r2SCAN meta-GGA predicts that a (110) slab of hieratite (K2SiF6) (film thickness 11.7 Å) has an IP of 8.8 eV.